## TiS (P6$_3$/mmc, hexagonal)
PET-OMat-S (machine-learned potential) results
formation energy: -1.45 eV per atom
experiment: formation enthalpy -63.4 kcal/mol, or -1.37 eV/atom (298 K)

## Li$_2$TlGaS$_4$ (I-4, tetragonal)
SOGGA results
remark: doubtful: it includes the strain energy of another functional's geometry
formation energy: -0.80 eV per atom

## HgCrF$_6$ (R-3, rhombohedral)
HSE06 results
formation energy: -2.20 eV per atom

## ZnGeTeO6 (P312)
PBEsol results
formation energy: -1.35 eV per atom

## Ti7Cr (Cmmm)
r2SCAN results
formation energy: 0.07 eV per atom

## Ca4MnFeN4 (Cm)
HSE06 results
remark: not the ground state; doubtful
formation energy: -0.66 eV per atom

## Sn2S3Te (P3m1)
r2SCAN+rVV10 results
formation energy: -0.42 eV per atom

## alpha-Mg$_2$C$_3$
r2SCAN results
formation energy: -0.01 eV per atom
experiment: formation enthalpy 79.5 kJ/mol (298 K)

## Rb$_3$SeF (Pm-3m, cubic)
r2SCAN results
formation energy: -1.91 eV per atom

## CsLuS$_2$O$_8$ (P-3m1, trigonal)
r2SCAN+D3(BJ)-ATM results
formation energy: -2.29 eV per atom

## MgZn$_2$CdTe$_2$Se$_2$ (Pm, monoclinic)
PET-MAD-S 1.6+D3(BJ) (machine-learned potential) results
formation energy: -0.80 eV per atom

## AuSeO$_3$ (P2$_1$/m, monoclinic)
PBEsol results
formation energy: -0.24 eV per atom

## Hf$_2$TiAlC$_4$ (Pmmm, orthorhombic)
SevenNet-l3i5 (machine-learned potential) results
formation energy: -0.51 eV per atom

## Mg$_2$PdAl (P6$_3$/mmc, hexagonal)
LDA results
remark: doubtful: it includes the strain energy of another functional's geometry
formation energy: -0.50 eV per atom

## Sn$_3$TeS$_3$Se$_2$ (P3m1, trigonal)
rVV10 results
formation energy: -0.32 eV per atom

## HfW$_2$SiC$_4$ (P3m1, trigonal)
r2SCAN results
formation energy: 0.16 eV per atom

## Ba$_3$Sr$_3$AsP$_2$Br$_3$ (Cm, monoclinic)
r2SCAN results
formation energy: -1.89 eV per atom

## TiNi$_6$P$_4$ (P-6m2, hexagonal)
PBEsol results
formation energy: -0.69 eV per atom

## PdGeSe4 (P2/m)
r2SCAN+D3(BJ) results
formation energy: -0.27 eV per atom

## BeZn$_2$SeTe$_2$ (P6$_3$mc, hexagonal)
HSE06 results
formation energy: -0.64 eV per atom

## Cd$_2$HgBe$_2$Se$_5$ (R3m, rhombohedral)
TPSS results
remark: doubtful: it includes the strain energy of another functional's geometry
formation energy: -0.48 eV per atom

## SrScNiAs$_2$ (I-4m2, tetragonal)
PBEsol results
formation energy: -0.93 eV per atom

## Bi$_4$S$_4$Br$_2$ICl (Fmm2, orthorhombic)
r2SCAN+D4+SOC results
formation energy: -0.59 eV per atom

## VNbC2 (Pmm2)
RPA@r2SCAN results
formation energy: -0.10 eV per atom

## Tl$_2$CdPbBr$_6$ (R3, rhombohedral)
BLYP results
formation energy: -1.08 eV per atom

## Cd4SeTe3 (P3m1)
revTPSS results
remark: doubtful: it includes the strain energy of another functional's geometry
formation energy: -0.39 eV per atom

## KHSe (Ama2, orthorhombic)
PBEsol results
formation energy: -0.64 eV per atom
experiment: KHSe (R-3m): formation enthalpy -35.9 kcal/mol (298 K)

## Pd$_5$Li (Cmmm, orthorhombic)
LDA results
remark: doubtful: it includes the strain energy of another functional's geometry
formation energy: -0.15 eV per atom

## AgCu3Al4 (Cmmm)
r2SCAN results
formation energy: -0.11 eV per atom

## Hf$_2$TaIn (P4/mmm, tetragonal)
optB86b-vdW results
formation energy: -0.10 eV per atom

## Pd$_2$Ga$_3$ (P-3m1, trigonal)
PBEsol results
formation energy: -0.56 eV per atom

## RbNaS (F-43m, cubic)
RPA@r2SCAN results
remark: doubtful: it includes the strain energy of another functional's geometry
formation energy: -1.20 eV per atom